Relaxed structures from a DFT study of C on Si's site near the interface of SiO2 on 4H-SiC(11-20)

They can include metastable forms and reference structures, such as a clean host or a free molecule. Learned potentials proposed many of the starting structures, and made any amorphous part.

A periodic cell (C161H8O114Si211), relaxed in HSE06:
494
Lattice="10.6618 10.0772 0 -10.6618 10.0772 0 0.455 0.5969 26.1351" pbc="T T T"
C -4.226 9.535 0.516
C 8.105 12.186 0.542
C -6.115 7.073 0.649
Si -4.323 7.631 0.628
C 6.422 9.504 0.619
Si -7.866 10.22 0.634
Si 2.811 10.219 0.637
C -7.834 12.143 0.606
C 2.822 12.143 0.594
C -2.584 12.175 0.573
Si 4.58 5.178 0.741
C 4.562 7.063 0.673
Si 6.355 7.597 0.669
Si -2.538 10.291 0.74
Si 8.119 10.28 0.73
Si 4.562 15.259 0.722
C -0.618 17.285 0.743
Si 1.028 2.632 0.792
C 0.938 4.526 0.798
C -4.334 4.587 0.826
Si -0.736 5.35 0.804
C -0.602 7.218 0.754
C -9.587 9.504 0.761
C 1.095 9.497 0.753
Si 1.018 12.698 0.778
Si -4.345 12.798 0.812
Si 6.328 12.795 0.777
C 0.932 14.596 0.791
C -4.32 14.66 0.846
Si -0.744 15.413 0.786
Si 1.187 7.656 0.905
Si 1.169 17.736 0.899
Si -1.643 2.726 2.149
Si -5.203 10.219 2.139
Si 0.126 0.165 2.233
C -3.4 7.118 2.206
C 7.275 7.099 2.234
Si -6.941 7.703 2.246
Si -1.617 7.769 2.24
C -6.979 9.606 2.193
C 3.682 9.607 2.207
C 9.017 9.65 2.24
Si 0.12 10.237 2.219
Si 5.454 10.213 2.169
Si -6.966 12.735 2.203
Si 3.697 12.737 2.188
Si -1.644 12.799 2.153
C 3.684 14.622 2.246
Si -1.613 17.839 2.241
C 0.118 2.05 2.276
C 3.688 4.542 2.256
C -1.638 4.62 2.28
Si -3.418 5.227 2.309
Si 1.916 5.154 2.304
Si 3.727 7.704 2.26
C -1.658 9.652 2.256
C -5.207 12.101 2.284
C 0.115 12.122 2.27
C 5.461 12.103 2.263
C -1.634 14.69 2.276
Si 1.91 15.229 2.295
Si -3.408 15.294 2.327
C 1.992 7.022 2.389
C 1.984 17.1 2.377
C -4.306 9.612 3.716
C 6.36 9.61 3.732
Si -7.856 10.237 3.749
C 2.793 12.13 3.742
C -2.529 12.16 3.732
C 8.133 12.16 3.727
Si 1.011 2.674 3.805
C -4.313 4.57 3.815
C 1.016 4.555 3.829
Si -0.752 5.21 3.815
Si 4.581 5.193 3.793
C -6.049 7.093 3.772
C -0.746 7.11 3.788
C 4.618 7.092 3.785
Si -4.283 7.729 3.758
Si 1.037 7.714 3.83
Si 6.383 7.726 3.773
C -9.629 9.603 3.767
C 1.026 9.603 3.762
Si 2.801 10.237 3.751
Si -2.536 10.267 3.774
Si 8.129 10.267 3.766
C -7.871 12.129 3.751
Si 1.012 12.749 3.798
Si -4.311 12.752 3.798
Si 6.351 12.755 3.784
C -4.311 14.642 3.826
C 1.017 14.631 3.824
Si -0.748 15.285 3.811
Si 4.578 15.271 3.783
C -0.742 17.186 3.788
Si 1.039 17.79 3.827
Si 0.136 0.164 5.31
C 0.127 2.054 5.333
Si -1.646 2.689 5.296
C -1.643 4.576 5.336
C 3.688 4.569 5.325
Si -3.419 5.205 5.335
Si 1.915 5.199 5.346
C -3.407 7.102 5.305
C 7.258 7.1 5.316
Si -6.96 7.718 5.306
Si -1.637 7.73 5.319
Si 3.702 7.719 5.313
C -6.972 9.607 5.292
C -1.648 9.621 5.308
C 3.689 9.609 5.295
C 9.017 9.621 5.303
Si -5.199 10.24 5.28
Si 0.133 10.24 5.308
Si 5.465 10.241 5.286
C -5.2 12.132 5.324
C 0.128 12.13 5.329
C 5.463 12.134 5.316
Si -6.978 12.756 5.298
Si -1.644 12.767 5.297
Si 3.685 12.756 5.292
C 3.689 14.646 5.318
C -1.641 14.654 5.334
Si -3.416 15.281 5.343
Si 1.915 15.275 5.341
C 1.925 17.171 5.349
Si -1.634 17.807 5.319
C 1.924 7.095 5.354
C -6.074 7.097 6.839
C 4.588 7.098 6.846
Si -4.3 7.725 6.838
Si 6.362 7.725 6.845
C -9.639 9.613 6.85
C -4.309 9.613 6.826
C 1.022 9.613 6.849
C 6.352 9.614 6.832
Si -7.862 10.242 6.835
Si -2.534 10.248 6.843
Si 2.799 10.242 6.837
Si 8.128 10.248 6.84
C -7.867 12.136 6.836
C -2.536 12.141 6.839
C 2.796 12.136 6.832
C 8.126 12.141 6.838
Si 1.018 2.683 6.866
C -4.307 4.573 6.865
C 1.024 4.572 6.876
Si -0.75 5.207 6.863
Si 4.581 5.203 6.859
C -0.745 7.103 6.854
Si 1.031 7.724 6.872
Si -4.312 12.761 6.858
Si 1.019 12.76 6.862
Si 6.349 12.761 6.854
C 1.025 14.649 6.872
C -4.307 14.65 6.871
Si -0.749 15.285 6.862
Si 4.581 15.28 6.853
C -0.744 17.181 6.854
Si 1.032 17.801 6.869
C 0.126 2.064 8.406
Si -1.649 2.689 8.384
C -1.64 4.577 8.392
C 3.691 4.573 8.393
Si -3.414 5.208 8.393
Si 1.917 5.206 8.406
C -3.409 7.102 8.375
C 1.922 7.102 8.402
C 7.253 7.103 8.381
Si -6.964 7.723 8.372
Si -1.635 7.728 8.385
Si 3.697 7.723 8.377
C -6.976 9.612 8.373
C -1.646 9.617 8.379
C 3.686 9.612 8.376
C 9.015 9.618 8.378
Si -5.201 10.244 8.371
Si 0.13 10.248 8.387
Si 5.461 10.245 8.375
C -5.203 12.139 8.393
C 0.127 12.141 8.403
C 5.459 12.139 8.391
Si -6.98 12.761 8.375
Si -1.648 12.766 8.383
Si 3.682 12.761 8.372
C 3.692 14.65 8.388
C -1.639 14.655 8.391
Si -3.414 15.285 8.398
Si 1.918 15.283 8.402
C 1.923 17.179 8.397
Si -1.635 17.806 8.385
Si 0.129 20.325 8.388
Si 1.013 2.69 9.949
C -4.3 4.576 9.93
C 1.03 4.578 9.944
Si -0.744 5.21 9.92
Si 4.586 5.204 9.928
C -6.067 7.098 9.895
C -0.736 7.104 9.917
C 4.593 7.098 9.902
Si -4.294 7.728 9.908
Si 1.034 7.73 9.933
Si 6.367 7.728 9.913
C -9.648 9.622 9.927
C -4.315 9.618 9.91
C 1.014 9.622 9.928
C 6.346 9.618 9.915
Si -7.87 10.243 9.912
Si -2.538 10.248 9.913
Si 2.792 10.243 9.915
Si 8.122 10.248 9.913
C -7.875 12.135 9.902
C -2.543 12.143 9.919
C 2.788 12.135 9.9
C 8.119 12.143 9.921
Si -4.318 12.765 9.934
Si 1.014 12.767 9.945
Si 6.344 12.765 9.934
C -4.301 14.654 9.934
C 1.031 14.655 9.94
Si -0.744 15.287 9.918
Si 4.586 15.281 9.922
C -0.737 17.182 9.917
Si 1.034 17.808 9.928
C -3.378 7.106 11.434
C 7.28 7.107 11.441
Si -6.955 7.715 11.422
Si 3.705 7.715 11.43
C -6.983 9.605 11.448
C -1.654 9.625 11.446
C 9.006 9.625 11.447
Si -5.219 10.253 11.445
Si 5.441 10.254 11.45
Si -6.994 12.759 11.431
Si 3.669 12.759 11.429
C -1.627 14.659 11.449
C 0.11 2.083 11.509
Si -1.66 2.694 11.458
C -1.626 4.581 11.451
C 3.697 4.564 11.463
Si -3.403 5.21 11.459
Si 1.931 5.212 11.478
C 1.931 7.106 11.463
Si -1.609 7.738 11.453
C 3.678 9.605 11.454
Si 0.121 10.26 11.467
C -5.218 12.145 11.474
C 5.444 12.146 11.475
C 0.111 12.16 11.503
Si -1.659 12.771 11.454
C 3.698 14.642 11.457
Si -3.405 15.287 11.462
Si 1.932 15.29 11.471
C 1.932 17.184 11.454
Si -1.611 17.816 11.453
Si 0.12 20.338 11.467
C -6.008 7.039 12.892
C 4.647 7.04 12.902
Si -4.276 7.743 12.943
C -7.928 12.115 12.909
C 2.735 12.116 12.907
C -4.282 4.574 13.011
C 1.083 4.627 13.05
Si -0.71 5.235 12.963
Si 4.597 5.162 13.008
C -0.705 7.118 12.995
Si 1.075 7.749 13.014
Si 6.381 7.744 12.95
C -4.356 9.633 12.975
C 0.999 9.625 13.002
C 6.302 9.634 12.982
Si -7.896 10.236 12.981
Si -2.578 10.232 12.976
Si 2.764 10.236 12.988
Si 8.081 10.232 12.978
C -2.579 12.129 12.983
C 8.083 12.129 12.989
Si -4.333 12.768 13.027
Si 1.017 12.807 13.049
Si 6.329 12.768 13.031
C -4.284 14.651 13.016
C 1.083 14.704 13.042
Si 4.6 15.24 13
Si -0.71 15.315 12.959
C -0.705 17.197 12.993
Si 1.077 17.826 13.003
C 1 19.702 12.999
Si 1.016 2.728 13.059
Si -1.685 2.737 14.435
Si -6.797 7.689 14.389
Si 3.855 7.69 14.401
Si -7.092 12.675 14.43
Si 3.569 12.68 14.429
Si -1.684 12.819 14.424
C -1.625 4.617 14.468
Si -3.374 5.309 14.485
C -3.397 7.169 14.489
C 2.072 7.216 14.547
C 7.26 7.168 14.496
Si -1.639 7.709 14.514
C -6.946 9.53 14.476
C 3.71 9.531 14.491
C -1.674 9.565 14.455
C 8.987 9.565 14.455
Si 0.033 10.23 14.497
Si 10.696 10.226 14.498
C -1.625 14.699 14.464
Si -3.378 15.385 14.491
C 2.081 17.293 14.522
Si -1.642 17.788 14.512
C 0.06 2.046 14.586
C 3.726 4.5 14.596
Si 1.993 5.333 14.599
Si -5.216 10.227 14.562
Si 5.442 10.229 14.572
C -5.304 12.123 14.552
C 0.06 12.128 14.571
C 5.356 12.127 14.559
C 3.727 14.583 14.586
Si 1.996 15.413 14.587
H -2.167 9.942 15.358
H 8.495 9.94 15.359
H -7.779 12.157 15.629
H 2.878 12.167 15.627
O -5.895 7.28 15.725
O 4.759 7.275 15.734
O -4.225 5.017 15.846
O 0.96 5.069 15.824
O -0.961 6.933 15.837
O -7.603 9.487 15.783
O -4.458 9.479 15.814
O 3.058 9.484 15.803
O 6.2 9.475 15.822
O -5.173 12.765 15.849
O 0.962 15.157 15.813
O -0.961 17.017 15.835
O 0.562 19.554 15.846
Si -0.647 5.326 15.901
O 0.561 9.49 15.851
O -2.197 12.433 15.949
O 0.344 12.54 15.949
O 5.477 12.777 15.854
O -4.231 15.091 15.854
Si -0.643 15.413 15.893
Si 1.784 18.498 15.946
O 0.337 2.446 15.972
Si -4.36 7.836 15.96
Si 6.294 7.832 15.967
Si 1.775 8.428 15.977
O 8.46 12.426 15.96
Si -5.664 14.346 15.993
Si 4.996 14.365 15.984
Si -0.97 2.825 16.931
Si -0.961 12.917 16.908
O -1.061 4.442 17.204
O -1.059 14.531 17.195
O 1.653 17.712 17.338
O -3.701 7.522 17.415
O 6.931 7.506 17.426
O 1.61 7.682 17.393
O 4.393 14.692 17.432
O 4.389 4.545 17.451
O -0.955 2.104 18.34
O -0.926 12.193 18.31
Si 7.126 8.13 18.92
Si -3.523 8.158 18.907
Si 1.678 17.881 18.939
Si 1.652 7.784 19.004
O 8.548 8.914 18.993
O -2.117 8.967 19.01
Si -6.093 14.357 19.025
Si 4.569 14.379 18.999
O -4.861 9.043 19.107
O 5.789 9.019 19.146
O -7.414 8.038 19.252
O 3.218 8.051 19.3
O 4.103 12.878 19.279
O 0.57 18.999 19.33
O -6.6 12.899 19.411
O -4.544 14.438 19.438
O 6.115 14.499 19.428
O 0.52 8.833 19.496
O -6.959 10.439 19.575
O 3.68 10.442 19.633
O 1.363 6.421 19.841
Si -6.293 9.025 19.841
O 1.341 16.551 19.806
Si -1.317 2.166 19.909
O 3.731 5.346 19.868
Si 4.354 9.027 19.883
Si -1.294 12.273 19.872
O 3.676 15.379 19.868
Si -0.871 19.318 20
O -3.48 7.127 20.14
O 7.191 7.084 20.142
Si -0.922 9.284 20.077
O -2.847 12.592 20.098
Si 3.342 11.858 20.24
O 1.766 12.173 20.233
O 7.816 12.658 20.154
Si -7.273 11.788 20.33
O 1.804 1.959 20.372
O -0.9 10.841 20.431
O 9.661 10.775 20.451
O -0.416 3.215 20.733
O -0.453 13.362 20.706
Si -3.746 13.784 20.683
Si 6.905 13.866 20.694
Si 2.467 5.704 20.796
Si 2.421 15.817 20.776
Si 1.015 13.109 21.312
Si 1.043 2.975 21.356
O 1.808 4.389 21.443
O -2.919 4.973 21.392
O -6.08 8.693 21.407
O 4.58 8.671 21.441
O -2.906 14.967 21.365
O -0.957 18.525 21.395
O -1.223 8.668 21.527
O 1.734 14.54 21.462
Si -3.548 6.442 21.601
Si -3.489 16.448 21.59
O 3.766 11.899 21.791
O -4.72 13.237 21.829
O 5.87 13.353 21.798
O -6.742 11.699 21.854
O 3.015 6.626 22.013
O 2.961 16.766 21.973
O -5.09 6.37 22.1
O 5.652 6.375 22.157
Si -6.303 7.407 22.364
Si 4.402 7.378 22.394
Si 5.026 12.323 22.684
O -2.561 17.105 22.734
O 1.037 2.301 22.834
O -2.758 7.193 22.789
Si -5.528 12.227 22.767
O 1.025 12.387 22.77
Si -1.68 18.451 22.828
Si -1.892 8.542 22.983
O 5.911 11.037 23.027
O 7.983 9.59 23.156
O -4.606 10.962 23.196
O -2.859 9.707 23.564
O -6.295 7.894 23.898
O 4.403 7.875 23.925
O -0.645 8.337 24.003
Si 7.201 10.753 23.953
O 8.105 12.099 23.963
O 4.509 13.01 24.038
O -0.531 18.366 23.971
O -0.602 3.77 24.084
C -3.556 10.787 24.056
O -2.749 11.917 24.051
O -6.102 12.966 24.064
O -0.729 13.629 24.057
Si 0.875 3.132 24.204
Si 0.813 13.145 24.183
O 2.245 4.007 24.381
O 2.163 14.069 24.379
O -3.052 4.549 24.458
O -3.089 14.546 24.491
Si -1.998 3.299 24.78
Si -2.113 13.231 24.81
Si 3.602 13.742 25.134
Si 3.66 3.648 25.152
O -4.23 10.567 25.314
Si -6.716 8.343 25.378
Si 3.969 8.33 25.4
Si -0.329 8.994 25.435
O 6.491 10.473 25.409
Si -0.36 19.049 25.417
Si -2.888 5.774 25.53
O -3.211 7.386 25.473
O 7.462 7.359 25.49
O 1.054 9.895 25.517
O -6.803 9.978 25.493
O 3.884 9.965 25.508
O 9.15 10.104 25.546
O 4.286 15.166 25.549
Si -2.878 15.809 25.528
O 4.336 5.074 25.558
O -1.366 10.201 25.614
O 0.964 20.024 25.554
O 0.769 2.444 25.667
O -1.281 5.635 25.709
O 2.492 7.707 25.736
O 0.754 12.49 25.666
H 6.014 12.959 25.743
O -1.265 15.675 25.672
O 2.462 17.812 25.714
H -4.663 12.959 25.784
H 1.92 5.518 26.063
H 1.911 15.593 26.056

A periodic cell (C161H8O114Si211, charge -1, net moment 1 μB), relaxed in HSE06:
494
Lattice="10.6618 10.0772 0 -10.6618 10.0772 0 0.455 0.5969 26.1351" pbc="T T T"
C 8.115 12.193 0.543
Si -4.313 7.702 0.631
C 6.418 9.526 0.623
Si 2.761 10.229 0.626
C -7.802 12.125 0.613
C 2.8 12.154 0.592
C -2.573 12.308 0.581
Si 4.563 5.183 0.722
C -6.1 7.081 0.659
C 4.535 7.077 0.653
C -0.628 7.204 0.729
Si 6.333 7.628 0.68
C 1.037 9.515 0.746
C -4.28 9.583 0.749
Si -7.825 10.209 0.66
Si 8.123 10.29 0.735
Si 4.575 15.27 0.73
Si 1.055 2.626 0.78
C 0.947 4.518 0.779
C -4.329 4.585 0.831
Si -0.734 5.346 0.805
C -9.563 9.51 0.773
Si 0.994 12.709 0.793
Si 6.334 12.8 0.775
C 0.924 14.608 0.802
Si -0.751 15.423 0.814
C -0.612 17.297 0.76
Si 1.146 7.674 0.883
Si -4.335 12.857 0.851
C -4.336 14.717 0.853
Si 1.177 17.744 0.92
Si -1.634 2.732 2.149
Si 0.139 0.171 2.238
C 3.68 4.55 2.246
C -3.409 7.118 2.215
C 7.269 7.12 2.237
Si 3.702 7.713 2.247
Si -1.638 7.811 2.231
C -6.96 9.612 2.231
C 3.659 9.616 2.192
C 9.024 9.661 2.244
Si -5.165 10.239 2.235
Si 0.047 10.227 2.22
Si 5.436 10.227 2.163
Si -6.952 12.739 2.215
Si 3.688 12.744 2.186
Si -1.661 12.774 2.173
C 3.683 14.629 2.248
Si -1.614 17.852 2.249
C 0.131 2.054 2.268
C -1.634 4.618 2.283
Si -3.415 5.241 2.312
Si 1.909 5.161 2.292
Si -6.926 7.712 2.259
C -1.66 9.622 2.292
C -5.194 12.132 2.32
C 0.105 12.123 2.281
C 5.456 12.113 2.26
C -1.642 14.693 2.294
Si 1.91 15.237 2.304
Si -3.409 15.313 2.338
C 1.969 7.033 2.366
C 1.993 17.107 2.394
C 6.352 9.62 3.727
Si 2.785 10.241 3.747
Si -2.529 10.251 3.743
C 2.79 12.135 3.743
C 8.134 12.164 3.726
Si 1.017 2.679 3.802
C -4.312 4.572 3.818
C 1.018 4.557 3.823
Si -0.751 5.216 3.815
Si 4.577 5.201 3.786
C -6.046 7.095 3.787
C -0.751 7.099 3.786
C 4.606 7.102 3.773
Si -4.278 7.741 3.769
Si 1.02 7.723 3.82
Si 6.374 7.737 3.772
C -9.628 9.608 3.779
C -4.311 9.62 3.8
C 1.024 9.609 3.765
Si -7.851 10.239 3.766
Si 8.126 10.274 3.765
C -7.867 12.133 3.759
C -2.533 12.159 3.758
Si 1.003 12.747 3.798
Si -4.302 12.762 3.824
Si 6.35 12.762 3.781
C 1.015 14.634 3.831
C -4.314 14.657 3.837
Si -0.753 15.287 3.818
Si 4.58 15.277 3.787
C -0.743 17.192 3.796
Si 1.041 17.795 3.837
Si 0.134 0.168 5.314
C 0.127 2.057 5.332
Si -1.646 2.693 5.295
C -1.644 4.575 5.338
C 3.686 4.574 5.322
Si -3.417 5.21 5.336
Si 1.912 5.205 5.338
C -3.406 7.102 5.316
C 1.921 7.099 5.346
C 7.254 7.109 5.317
Si -6.958 7.723 5.313
Si -1.635 7.738 5.311
Si 3.694 7.726 5.305
C -6.973 9.612 5.315
C -1.653 9.625 5.328
C 3.688 9.614 5.292
C 9.013 9.626 5.305
Si -5.194 10.243 5.32
Si 0.124 10.237 5.305
Si 5.46 10.246 5.283
C -5.202 12.139 5.348
C 0.127 12.132 5.337
C 5.462 12.138 5.316
Si -6.976 12.76 5.305
Si -1.647 12.762 5.304
Si 3.682 12.759 5.289
C 3.688 14.648 5.322
C -1.644 14.657 5.345
Si -3.417 15.289 5.348
Si 1.914 15.277 5.344
Si -1.637 17.812 5.321
C 1.925 17.174 5.36
C -6.073 7.099 6.848
C 4.586 7.102 6.84
Si -4.298 7.728 6.844
Si 6.359 7.73 6.843
C 6.351 9.618 6.831
Si -7.865 10.244 6.844
Si 2.796 10.243 6.832
Si 8.126 10.251 6.84
C -7.87 12.139 6.843
C 2.795 12.138 6.834
C 8.124 12.143 6.839
Si 1.016 2.687 6.864
C -4.308 4.575 6.868
C 1.023 4.574 6.873
Si -0.751 5.211 6.86
Si 4.58 5.207 6.854
C -0.746 7.105 6.856
Si 1.028 7.728 6.864
C -9.643 9.616 6.857
C -4.31 9.615 6.861
C 1.022 9.615 6.853
Si -2.532 10.247 6.85
C -2.537 12.143 6.855
Si -4.312 12.764 6.871
Si 1.016 12.76 6.863
Si 6.348 12.765 6.851
C -4.308 14.655 6.878
C 1.023 14.65 6.878
Si -0.75 15.286 6.866
Si 4.581 15.282 6.853
C -0.746 17.184 6.859
Si 1.03 17.804 6.873
C 0.124 2.066 8.408
Si -1.65 2.691 8.382
C -1.64 4.578 8.393
C 3.69 4.575 8.392
Si -3.414 5.209 8.393
Si 1.916 5.208 8.4
C -3.408 7.102 8.383
C 1.922 7.103 8.398
C 7.252 7.105 8.381
Si -6.964 7.725 8.374
Si -1.634 7.73 8.384
Si 3.696 7.725 8.37
C -6.978 9.613 8.384
C -1.646 9.618 8.393
C 3.685 9.614 8.374
C 9.013 9.619 8.381
Si -5.201 10.245 8.388
Si 0.129 10.248 8.388
Si 5.459 10.247 8.371
Si 10.789 10.25 8.39
C -5.205 12.141 8.407
C 0.126 12.142 8.41
C 5.458 12.14 8.392
Si -6.981 12.763 8.378
Si -1.649 12.766 8.389
Si 3.68 12.762 8.37
C -1.64 14.656 8.398
C 3.691 14.651 8.391
Si -3.414 15.287 8.399
Si 1.917 15.284 8.403
C 1.922 17.18 8.403
Si -1.636 17.808 8.386
Si 1.012 2.691 9.947
C -4.301 4.576 9.932
C 1.03 4.577 9.942
Si -0.744 5.21 9.917
Si 4.586 5.205 9.924
C -6.067 7.098 9.899
C -0.736 7.104 9.92
C 4.594 7.098 9.897
Si -4.293 7.728 9.911
Si 1.034 7.73 9.926
Si 6.367 7.729 9.91
C -9.65 9.623 9.931
C -4.315 9.617 9.926
C 1.015 9.622 9.931
C 6.346 9.619 9.913
Si -7.872 10.243 9.916
Si -2.538 10.248 9.92
Si 2.791 10.243 9.91
Si 8.121 10.249 9.912
C -7.877 12.136 9.906
C -2.543 12.143 9.929
C 2.787 12.135 9.901
C 8.118 12.143 9.921
Si -4.318 12.765 9.941
Si 1.013 12.766 9.948
Si 6.343 12.765 9.931
C -4.301 14.655 9.938
C 1.03 14.654 9.944
Si -0.744 15.287 9.921
Si 4.586 15.281 9.921
C -0.737 17.183 9.919
Si 1.033 17.808 9.928
C -3.378 7.105 11.439
C 7.283 7.106 11.438
Si -6.956 7.714 11.421
Si 3.706 7.714 11.421
C 3.679 9.604 11.448
C 9.007 9.624 11.448
Si 5.442 10.253 11.445
Si -6.995 12.759 11.432
Si 3.667 12.758 11.427
C 0.109 2.082 11.509
Si -1.661 2.693 11.455
C -1.627 4.58 11.451
C 3.697 4.564 11.46
Si -3.404 5.209 11.458
Si 1.931 5.211 11.471
C 1.932 7.105 11.455
Si -1.608 7.737 11.453
C -6.984 9.605 11.453
C -1.653 9.623 11.455
Si -5.219 10.253 11.453
Si 0.121 10.259 11.47
C -5.219 12.145 11.483
C 5.443 12.145 11.474
C 0.11 12.159 11.512
Si -1.659 12.769 11.46
C 3.696 14.64 11.457
C -1.627 14.658 11.454
Si -3.403 15.286 11.462
Si 1.931 15.288 11.473
C 1.932 17.182 11.457
Si -1.61 17.815 11.452
Si 0.119 20.338 11.467
C -6.009 7.037 12.89
C 4.655 7.036 12.891
Si -4.276 7.742 12.944
Si 6.387 7.742 12.945
C -7.93 12.114 12.91
C 2.733 12.113 12.906
C -4.283 4.572 13.012
C 1.082 4.624 13.044
Si -0.71 5.234 12.96
Si 4.6 5.16 13.001
C -0.704 7.116 12.997
Si 1.077 7.746 13.001
C -4.355 9.632 12.983
C 1.001 9.622 13.005
C 6.306 9.632 12.977
Si -7.898 10.235 12.981
Si -2.576 10.229 12.982
Si 2.767 10.234 12.978
Si 8.083 10.23 12.975
C -2.578 12.126 12.992
C 8.082 12.126 12.986
Si -4.332 12.765 13.032
Si 6.328 12.766 13.025
C -4.282 14.649 13.017
C 1.082 14.701 13.046
Si 4.599 15.237 12.996
Si -0.711 15.311 12.962
C -0.706 17.194 12.995
Si 1.074 17.824 13.002
C 0.998 19.701 13.002
Si 1.014 2.726 13.056
Si 1.015 12.802 13.059
Si -1.687 2.736 14.43
Si -6.804 7.687 14.381
Si 3.866 7.687 14.385
Si -7.093 12.675 14.428
Si 3.569 12.675 14.424
Si -1.685 12.813 14.433
C -1.626 4.615 14.467
Si -3.377 5.305 14.485
C -3.4 7.165 14.492
C 2.083 7.21 14.517
C 7.263 7.166 14.495
Si -1.64 7.705 14.516
C -6.948 9.529 14.474
C 3.718 9.528 14.472
C -1.673 9.56 14.463
C 8.987 9.561 14.456
Si 0.037 10.218 14.506
Si 10.695 10.223 14.499
C -1.625 14.693 14.47
Si -3.377 15.383 14.492
C 2.077 17.29 14.52
Si -1.639 17.783 14.514
C 0.057 2.043 14.586
C 3.726 4.5 14.588
Si 1.994 5.331 14.587
Si -5.218 10.225 14.564
Si 5.446 10.227 14.561
C -5.306 12.122 14.557
C 0.059 12.118 14.591
C 5.356 12.123 14.552
C 3.725 14.578 14.581
Si 1.994 15.409 14.588
H -2.166 9.935 15.367
H 8.493 9.938 15.359
H -7.782 12.165 15.63
H 2.88 12.166 15.625
O -5.909 7.272 15.718
O 4.764 7.279 15.725
O -4.231 5.014 15.847
O 0.96 5.067 15.813
O -0.964 6.927 15.841
O -7.604 9.488 15.781
O -4.467 9.472 15.82
O 3.058 9.488 15.776
O 6.201 9.478 15.817
O 5.481 12.771 15.847
O 0.963 15.145 15.816
O -0.959 17.007 15.838
O 0.561 19.548 15.849
Si -0.646 5.321 15.897
Si 1.794 8.41 15.941
O 0.563 9.458 15.854
O -5.18 12.769 15.853
O -4.233 15.092 15.854
Si -0.643 15.4 15.899
Si 1.786 18.495 15.942
O 0.329 2.442 15.974
Si -4.376 7.827 15.955
Si 6.298 7.835 15.963
O -2.211 12.43 15.955
O 8.451 12.427 15.952
O 0.329 12.52 15.979
Si -5.669 14.352 15.986
Si 4.992 14.356 15.976
Si -0.981 2.821 16.927
Si -0.982 12.901 16.931
O -1.059 4.438 17.202
O -1.058 14.518 17.204
O 1.707 7.599 17.323
O 1.674 17.705 17.332
O 4.375 4.566 17.437
O -3.755 7.5 17.419
O 6.944 7.521 17.423
O 4.37 14.66 17.42
O -0.99 2.093 18.331
O -0.999 12.171 18.332
Si 1.752 7.787 18.921
Si -3.529 8.129 18.903
Si 7.168 8.15 18.913
Si 1.727 17.856 18.933
O -2.071 8.847 18.952
O 8.612 8.898 18.98
Si -6.08 14.322 18.998
Si 4.553 14.323 18.98
O -4.831 9.071 19.15
O 5.857 9.078 19.143
O -7.357 7.997 19.232
O 3.329 8.012 19.222
O 0.637 8.915 19.268
O -6.491 12.808 19.307
O 4.015 12.852 19.274
O 0.631 18.978 19.347
O 6.113 14.381 19.37
O -4.529 14.47 19.395
O -7.027 10.389 19.646
O 3.677 10.411 19.615
O 1.403 6.481 19.817
O 1.378 16.517 19.779
Si -1.325 2.134 19.906
O 3.681 5.22 19.887
Si -6.277 9.005 19.867
Si 4.409 9.024 19.855
Si -0.813 9.188 19.939
Si -1.356 12.184 19.903
O 3.718 15.353 19.87
Si -0.815 19.299 20.001
O -3.527 7.08 20.12
O 7.204 7.114 20.141
O -2.897 12.568 20.154
O 7.794 12.556 20.179
O 1.824 2.105 20.279
Si -7.275 11.814 20.279
Si 3.309 11.808 20.252
O 1.723 12.068 20.272
O -0.974 10.715 20.397
O 9.73 10.76 20.437
O -0.451 3.216 20.713
O -0.495 13.251 20.743
Si -3.755 13.827 20.666
Si 6.881 13.785 20.666
Si 2.451 5.714 20.797
Si 2.438 15.762 20.754
Si 1.018 3.021 21.331
O -2.937 4.902 21.333
O -0.852 8.345 21.311
Si 0.988 13.046 21.324
O -2.874 14.996 21.323
O -6.072 8.64 21.429
O 4.611 8.672 21.415
O 1.719 14.479 21.392
O -0.917 18.523 21.402
O 1.694 4.474 21.481
Si -3.537 6.375 21.574
Si -3.464 16.47 21.589
O -6.792 11.804 21.82
O 3.756 11.844 21.797
O 5.818 13.333 21.769
O -4.815 13.425 21.806
O 3.045 6.638 21.985
O 2.978 16.692 21.961
O -5.048 6.35 22.156
O 5.678 6.394 22.156
Si -6.303 7.349 22.386
Si 4.424 7.392 22.384
O -4.376 11.054 22.526
O -2.63 9.741 22.59
O -2.621 7.102 22.685
Si -1.659 8.389 22.701
Si -5.494 12.253 22.657
Si 5.009 12.302 22.69
O -2.541 17.132 22.73
O 1.035 2.292 22.782
O 1.012 12.389 22.807
Si -1.653 18.472 22.834
O 5.933 11.044 23.029
O 8.018 9.621 23.146
C -3.784 10.068 23.172
O -6.383 7.823 23.909
O 4.394 7.9 23.91
O -0.592 8.335 23.907
Si 7.228 10.774 23.959
O 8.126 12.124 23.966
O 4.495 13.002 24.035
O -0.692 13.793 24.03
O -0.513 18.381 23.982
O -0.554 3.765 24.076
O -4.246 9.514 24.124
O -5.984 12.775 24.098
Si 0.921 3.103 24.178
Si 0.814 13.214 24.185
O 2.349 3.9 24.327
O 2.181 14.107 24.365
O -3.098 14.69 24.442
O -3.032 4.566 24.453
O -2.726 11.996 24.509
Si -1.964 3.327 24.782
Si -2.059 13.45 24.858
Si -6.912 13.632 25.137
Si 3.603 13.751 25.14
Si -6.7 8.34 25.394
Si 3.944 8.359 25.384
Si -0.421 8.964 25.405
O 6.5 10.485 25.404
Si -0.347 19.059 25.434
O 4.382 5.015 25.528
Si -2.88 5.787 25.546
O -3.175 7.395 25.51
O 7.45 7.433 25.486
O -6.745 9.982 25.51
O -1.627 9.983 25.469
O 0.891 9.962 25.548
O 3.856 9.994 25.488
Si -2.903 15.892 25.538
O 0.803 2.438 25.649
O 9.157 10.111 25.552
O 4.303 15.165 25.556
O 0.979 20.032 25.568
O -1.273 5.594 25.713
O 2.459 7.752 25.7
O 0.722 12.55 25.656
H 6.023 12.96 25.74
O -1.29 15.727 25.699
O 2.469 17.828 25.738
H -4.657 12.973 25.839
H 1.931 5.51 26.043
Si -2.539 11.184 26.017
H 1.901 15.603 26.065
